Simulation summary

Formula	Symmetry	Method	Bandgap pressure coefficient α_P [meV/GPa]	Calculated change in band gap per unit volumetric strain [eV]	Calculated rate of change of the minimum vertical gap with the natural logarithm of volume [eV]	Fractional change in magnetic moment per fractional change in volume	Bulk modulus [GPa]
SrNi(SO4)2	R-3	r2SCAN+U	16.0	-1.07	-1.70	-0.01	66.8